First-principles data

According to r2SCAN+rVV10//rev-vdW-DF2, the reaction Mo(PhEt)2* + O* → Mo(cyclo[C(CHCH3)CHCHCHCHCH])(PhEt)* + OH* on Mo(321) (PhEt: ethylbenzene) (remark: the same calculation in rev-vdW-DF2 missed its lab check; the barrier may be too low, as DFT didn't follow the whole path) has an E_a relative to separately adsorbed reactants of 1.45 eV.
According to rev-vdW-DF2, the reaction CH3CHO* + O* → CH3CO* + OH* on the W(110) surface (remark: this method missed its lab check) has an E_a relative to separately adsorbed reactants of 1.54 eV.
According to r2SCAN+rVV10//rev-vdW-DF2, NH3(a) + Cl(a) → NH2(a) + HCl(a) on Al3Ti(110) (Al-terminated) (remark: the same calculation in rev-vdW-DF2 missed its lab check; a lower minimum lies just before the saddle) has an E_a relative to separately adsorbed reactants of 1.51 eV.
According to rev-vdW-DF2, the reaction Ru(OH)* + H* → Ru* + H2O* on Ru(10-11) (remark: this method missed its lab check; the saddle is only one stage's, and another may be higher; DFT didn't follow the whole path) has an E_a relative to separately adsorbed reactants of 1.42 eV.
At the r2SCAN+rVV10//rev-vdW-DF2 level, the surface step SiCH3* + H* → CH4* + Si* over Si-terminated Mo3Si(110) (remark: the same calculation in rev-vdW-DF2 missed its lab check) shows an E_a relative to separately adsorbed reactants of 1.94 eV.
At the optB88-vdW//rev-vdW-DF2 level, the surface reaction AlH3I(ads) + ScI2(ads) → AlH2I(ads) + ScHI2(ads) on Al/Sc-terminated Al3Sc(111) (remark: the same calculation in rev-vdW-DF2 missed its lab check; a pose with a barely broken bond is lower; the barrier may be too low, as DFT didn't follow the whole path; a lower minimum lies just before the saddle; the top lies below the separated reactants or products) shows an E_a relative to separately adsorbed reactants of -0.89 eV.
According to rev-vdW-DF2, the reaction Rh(acac)* + H* → Rh* + Hacac* on Rh(111) (Hacac: acetylacetone (enol), acac: acetylacetonate) (remark: this method missed its lab check; the saddle is only one stage's, and another may be higher; DFT didn't follow the whole path) has an E_a relative to separately adsorbed reactants of 1.12 eV.
According to r2SCAN+rVV10//rev-vdW-DF2, the surface reaction Al(CH3)3(ads) + TaI5(ads) → Al(CH3)3I(ads) + TaI4(ads) on Al-terminated Al3Ta(110) (remark: the same calculation in rev-vdW-DF2 missed its lab check; only an estimate, as no saddle converged; further bonds break past the saddle) has an E_a relative to separately adsorbed reactants of 0.67 eV.
At the r2SCAN+rVV10//rev-vdW-DF2 level, the reaction Pt(MeCp)(CH3)3* + H* → Pt(CH3)3* + MeCpH* on Si-terminated PtSi(011) (axes b < a < c) (MeCpH: 1-methylcyclopentadiene) (remark: the same calculation in rev-vdW-DF2 missed its lab check; the saddle is only one stage's, and another may be higher; a much lower path may exist; DFT didn't follow the whole path) shows an E_a relative to separately adsorbed reactants of 1.54 eV.
According to r2SCAN+rVV10//rev-vdW-DF2, the surface reaction Al(CH3)3* + TiCl4* → Al(CH3)3Cl* + TiCl3* on the Al-terminated γ-TiAl(110) surface (remark: the same calculation in rev-vdW-DF2 missed its lab check; only an estimate, as no saddle converged; the slab's lower magnetic state isn't used; further bonds break past the saddle) has an E_a relative to separately adsorbed reactants of 1.48 eV.
At the r2SCAN+rVV10//rev-vdW-DF2 level, the surface reaction Al(C2H5)3(ads) + IrF6(ads) → Al(C2H5)3F(ads) + IrF5(ads) on Al/Ir-terminated IrAl(110) (remark: the same calculation in rev-vdW-DF2 missed its lab check; a bond is so stretched that an adsorbate may be little more than its pieces; the surface itself rearranges; the barrier may be far too high, as the path may not begin at the reactant's lowest pose; only an estimate, as no saddle converged) shows an E_a relative to separately adsorbed reactants of 0.66 eV.
According to r2SCAN+rVV10//rev-vdW-DF2, the reaction dmap* + N2H4* → Hdmap* + NH2NH* on Ni(111) (Hdmap: 1-dimethylamino-2-propanol, dmap: 1-dimethylamino-2-propoxide) (remark: the same calculation in rev-vdW-DF2 missed its lab check; the saddle is only one stage's, and another may be higher; DFT didn't follow the whole path) has an E_a relative to separately adsorbed reactants of 0.99 eV.
According to RPBE//rev-vdW-DF2, the reaction H2* + Br* → HBr* + H* on Si-terminated C49-TiSi2(021) (axes a < c < b) has an E_a relative to separately adsorbed reactants of 1.48 eV.
At the r2SCAN+rVV10//rev-vdW-DF2 level, the surface reaction RhCl(CO)2(ads) + AlI2(ads) → Rh(CO)2(ads) + AlClI2(ads) on Al/Rh-terminated RhAl(110) (remark: the same calculation in rev-vdW-DF2 missed its lab check; a pose with a barely broken bond is lower; close to its periodic image, so may depend on the cell's size) shows an E_a relative to separately adsorbed reactants of 0.41 eV.
According to optB88-vdW//rev-vdW-DF2, the surface step Mo(OH)* + H* → Mo* + H2O* over Si-terminated Mo5Si3(110) (remark: the same calculation in rev-vdW-DF2 missed its lab check; probably too high; only an estimate, as no saddle converged) has an E_a relative to separately adsorbed reactants of 1.95 eV.
At the rev-vdW-DF2 level, the surface reaction Ta(NH)Cl2(ads) + H(ads) → Ta(NH)Cl(ads) + HCl(ads) on N-terminated ε-TaN(10-11) (remark: this method missed its lab check; a lower path, on which other bonds change too, may exist; the barrier may be far too high, as the path may not begin at the reactant's lowest pose; the saddle is mainly another motion than the bond's breaking; a reactant or product has no intact minimum) shows an E_a relative to separately adsorbed reactants of 3.68 eV.
According to r2SCAN+rVV10//rev-vdW-DF2, RuCl4* + SiCl3* → RuCl3* + SiCl4* on Ru/Si-terminated RuSi(110) (CsCl-type) (remark: the same calculation in rev-vdW-DF2 missed its lab check; the barrier may be too low, as DFT didn't follow the whole path; only an estimate, as no saddle converged) has an E_a relative to separately adsorbed reactants of 1.34 eV.
According to RPBE//rev-vdW-DF2, the reaction H2O* + O* → 2 OH* on Si-terminated IrSi(011) (axes b < a < c) has an E_a relative to separately adsorbed reactants of 0.02 eV.
According to rev-vdW-DF2, the reaction NH* + O* → OH* + N* on Si-terminated MnP-type RhSi(011) (axes b < a < c) (remark: this method missed its lab check; a lower minimum lies just before the saddle) has an E_a relative to separately adsorbed reactants of 0.01 eV.
According to RPBE//rev-vdW-DF2, the reaction cyclo[C(O)CH2CHCHCHCHCHCH]* + O* → cyclo[C(O)CHCHCHCHCHCHCH]* + OH* on Cu(111) has an E_a relative to separately adsorbed reactants of 0.61 eV.
According to r2SCAN+rVV10//rev-vdW-DF2, the elementary step NiHCl* + H* → NiCl* + H2* on Al/Ni-terminated NiAl(110) (remark: the same calculation in rev-vdW-DF2 missed its lab check) has an E_a relative to separately adsorbed reactants of 1.29 eV.
At the RPBE//rev-vdW-DF2 level, the reaction CH2* + O* → CH* + OH* on the Co(0001) surface shows an E_a relative to separately adsorbed reactants of 1.11 eV.
At the optB88-vdW//rev-vdW-DF2 level, the Ir(211) surface step EtC₅H₄(a) + O(a) → cyclo[C(CHCH3)CHCHCHCH](a) + OH(a) (remark: the same calculation in rev-vdW-DF2 missed its lab check) shows an E_a relative to separately adsorbed reactants of 1.64 eV.
According to RPBE//rev-vdW-DF2, the reaction NH3* + Cl* → NH2* + HCl* on Al-terminated RuAl(100) (remark: a lower minimum lies just before the saddle) has an E_a relative to separately adsorbed reactants of 1.69 eV.